zinc-blende gallium phosphide in F-43m, cadmium-hydrogen pair (Cd_Ga–H_i), charge 0, C3v symmetry, local vibrational mode: the 2nd highest of 4, a bend or wag of H across its bond to P, 2-fold degenerate by PBEsol at r²SCAN's lattice => ω_harm (64-site cell, 1 k-point) 455 1/cm
a-HfO2 (6.7 OH/nm²), band of the Hf-O stretch of OH bonded to Hf (3 modes per cell), 1.2 nm² cell by rev-vdW-DF2 (remark: such values missed their lab check in r2SCAN+rVV10; one small patch, and a learned potential made the glass) => intensity-weighted mean harmonic frequency 535 1/cm